Calculated properties

mBEEF run on Kr (space group Fm-3m), +3% biaxial strain in the (111) plane, other dimensions held (remark: doubtful) finished: harmonic mean of the directional hole effective masses = 3.147 m₀
TASK run on GaS (space group Pnnm) finished: harmonic mean of the directional hole effective masses = 0.720 m₀
r2SCAN meta-GGA run on Mg2Pb2Se5Zn (space group Imm2) (remark: doubtful) finished: harmonic mean of the directional hole effective masses = 0.610 m₀
HSE06 hybrid DFT run on HgCoC4N4Se4 (space group I-4), -1.6% biaxial strain in the (001) plane finished: harmonic mean of the directional hole effective masses = 2.863 m₀, largest local spin magnetic moment μ_spin = 2.600 μ_B, E_strained − E_unstrained = 0.663 meV/atom, average in-plane stress (σxx + σyy)/2 (tensile > 0) = -0.274 GPa